formula & space group & case & functional & remark & result \\
\hline
ZnTa2O6 & P42/mnm & - & DFT (PBEsol) & - & mean electron effective mass 0.92 electron masses \\
CsSmS$_2$ & No. 194 & - & SevenNet-l3i5 (machine-learned potential) & - & shear modulus (Hill average) 20.93 GPa; Young's modulus (Hill average) 53.15 GPa; elastic constant C11 69.82 GPa; elastic constant C12 23.70 GPa; elastic constant C13 22.41 GPa; elastic constant C33 69.32 GPa \\
HfPtSe2Te2 & P-3m1 & neutral Se-on-Te antisite, 24-atom cell & r2SCAN+rVV10 & - & density of states within about 0.4 eV of the Fermi level 0.151 states/eV per atom \\
AuAsO4 & I-4 & (100) surface, 6.0 Å film & HSE06 hybrid DFT & - & surface energy 0.39 J/m² \\
half-Heusler ThRhSb & - & (110) facet, 4.7 Å film & r2SCAN meta-GGA & - & electron affinity 2.92 eV \\
La$_2$RhNiB$_2$N$_2$ & No. 115 & Al on the B site (Al$_\text{B}$), 12.5% Al & r2SCAN meta-GGA & - & density of states within about 0.4 eV of the Fermi level 0.306 states/eV per atom \\
TlInBr3 & R3 & Cd substituting for In (site 2 of 2), 1 in 6 & HSE06 hybrid DFT & - & calculated widest gap near the Fermi level 0.475 eV; calculated gap between filled and empty levels 0.000 eV \\
15R-carborundum & - & Mg on the Si site (Mg$_\text{Si}$) (site 4 of 5), 1 in 35 & DFT (PBEsol) & - & substitution energy 4.61 eV \\
UCuGa & No. 194 & - & PBEsol+SOC & doubtful & density of states within about 0.2 eV of the Fermi level 2.409 states/eV per atom; largest spin moment on one atom 0.001 μB \\
ordered Cd$_{0.8}$Zn$_{0.2}$S$_{0.8}$Te$_{0.2}$ & No. 160 & (11$\bar{2}$0) facet, 8.3 Å film & r2SCAN+D3(BJ) & - & ionization potential 5.86 eV \\
A-type yttrium sesquioxide & - & (10$\bar{1}$1) facet, 11.1 Å film & HSE06 hybrid DFT & - & ionization potential 2.54 eV \\
Zr$_2$AgS$_4$ & No. 227 & Cl on the S site (Cl$_\text{S}$), 1 in 32 & r2SCAN+D3(BJ)-ATM & - & density of states within about 0.4 eV of the Fermi level 0.401 states/eV per atom \\
Ca$_2$RhF$_8$ & No. 12 & - & DFT (PBEsol) & - & lowest optical phonon at the zone centre (negative if imaginary) 101.0 cm⁻¹ \\
Au12AgIn3 & Amm2 & - & HSE06 hybrid DFT & - & density of states within about 0.4 eV of the Fermi level 0.251 states/eV per atom \\
BeCdPb$_2$As$_4$ & No. 5 & - & r2SCAN meta-GGA & - & density of states within about 0.4 eV of the Fermi level 0.108 states/eV per atom \\
NbW$_3$Se$_4$Te$_4$ & No. 6 & neutral Te vacancy defect (Vac$_\text{Te}$) (site 2 of 4), 24-atom cell, from the pure elements & r2SCAN+rVV10 & - & formation energy 2.90 eV \\
SrAg2Zn & R3m & (11-20) surface, 6.8 Å film & DFT-LDA & doubtful: the cells may differ in a second way, such as a distortion that only some of them made, so their differences needn't come from the stated change & work function 2.71 eV \\
ordered Ga$_{0.75}$Al$_{0.25}$N & No. 25 & Si on the N site (Si$_\text{N}$) (next to 1 Al and 3 Ga), 1 in 16 & DFT (PBEsol) & - & net spin moment of the cell 1 μB; largest spin moment on one atom 0.223 μB \\
CdHg3Se4 & I-42m & I substituting for Se, 1 in 16 & r2SCAN meta-GGA & - & substitution energy 0.15 eV \\
VAl$_5$ & No. 182 & - & DFT (PBEsol) & - & transverse speed of sound in a polycrystal 4.500 km/s; elastic Debye temperature 602.0 K \\
ordered Ba$_{2.5}$Sr$_{2.5}$Mg & No. 12 & neutral Sr vacancy defect (Vac$_\text{Sr}$) (12-fold site), 36-atom cell, from the pure elements & r2SCAN meta-GGA & - & formation energy 1.00 eV \\
CdHg4Te5 & Imm2 & - & DFT (PBEsol) & - & lowest optical phonon at the zone centre (negative if imaginary) 20.13 cm⁻¹ \\
Fr$_2$Na$_3$I$_5$ & No. 12 & Mg on the Na site (Mg$_\text{Na}$) (6-fold site), 1 in 9 & r2SCAN meta-GGA & - & lattice constant a 17.42 Å; lattice constant b 5.057 Å; lattice constant c 12.46 Å; mean distance from the doped site to its 6 nearest neighbours 3.396 Å; change in volume per atom 0.584 % \\
In$_4$Ga$_2$N$_5$As & No. 1 & neutral Ga self-interstitial (Ga$_\text{i}$), 24-atom cell & HISS & doubtful: a label or description may not fit the structure that was computed & density of states within about 0.4 eV of the Fermi level 0.111 states/eV per atom \\
Sr$_4$TaTi$_3$O$_{12}$ & No. 229 & neutral B interstitial (B$_\text{i}$), 40-atom cell & HSE06 hybrid DFT & - & density of states within about 0.4 eV of the Fermi level 0.194 states/eV per atom \\
L12 TiIr$_3$ & No. 221 & Mn on the Ir site (Mn$_\text{Ir}$), 1 in 24 & BEEF-vdW & doubtful: it includes the strain energy of another functional's geometry & substitution energy 0.43 eV \\
K2MgSnTe4 & I-42m & (100) surface, 17.1 Å film & HSE06 hybrid DFT & - & surface energy 0.16 J/m² \\
Pt$_3$Pd & No. 194 & (0001) facet, 4.6 Å film & EAM (force field) & - & surface energy 1.98 J/m² \\
1T-titanium(IV) selenide & - & As on the Ti site (As$_\text{Ti}$), 1 in 9 & rVV10 & - & substitution energy 3.36 eV \\
RbKPdBr$_4$ & No. 47 & Cl on the Br site (Cl$_\text{Br}$), 1 in 16 & HSE06 hybrid DFT & - & lattice constant a 4.479 Å; lattice constant b 7.478 Å; lattice constant c 7.703 Å; mean distance from the doped site to its nearest neighbour 2.325 Å; change in volume per atom -0.787 % \\
CrFe$_2$Ni$_5$ & No. 139 & neutral Fe on the Ni site (Fe$_\text{Ni}$) (next to 4 Fe and 8 Ni), 32-atom cell, from the pure elements & DFT (PBEsol) & doubtful & formation energy 0.13 eV \\
HfOsP & P31m & As substituting for P (next to 6 Hf and 3 Os), 1 in 9 & SCAN & doubtful: it includes the strain energy of another functional's geometry & substitution energy 0.91 eV \\